First-principles data

| Formula | System | Method | Highest harmonic wavenumber [cm-1] |
|---|---|---|---|
| aqueous species ScF(OH)(H2O)4⁺ | S = 0 state in an octahedral environment | B3LYP-D4/C-PCM with no outer waters | 3840 |
| [Ru(C3H6NO3)(H2O)4]2+ (solvent: water) | octahedral, doublet, ligand bound by 1 amine N and 1 carboxyl O, protonated at alcohol O; ligand, in any protonation state: L-serinate | B3LYP-D4/C-PCM with no outer waters | 3794 |
| aqueous [Zn(C4H2O4)(H2O)5] | octahedral, singlet, ligand bound by 1 carboxyl O; ligand, in any protonation state: maleate | B3LYP-D4/C-PCM with no outer waters | 3828 |
| neutral complex [Zn(HO2)(OH)(H2O)3] in water | distorted trigonal bipyramidal, singlet, ligand bound by 1 O, protonated at O; ligand, in any protonation state: peroxide | B3LYP-D4/C-PCM with no outer waters | 3836 |